First-principles data

* a-InGaZnO4 (cooling rate 270 K/ps), O atom (bonded to 1 In and 2 Ga; to 1 In, 2 Ga and 1 Zn without the defect; 3.32 Å from the defect) at an O vacancy (charge 0; the missing O was bonded to 1 In, 1 Ga and 2 Zn; nearest metals Zn at 1.8 Å, Ga at 1.9 Å, In at 2.0 Å, Zn at 2.5 Å and Zn at 3.7 Å): HSE06 on r2SCAN geometries (remark: such values missed their lab check; a learned potential made the glass) ¹⁷O quadrupolar coupling constant C_Q 3.38 MHz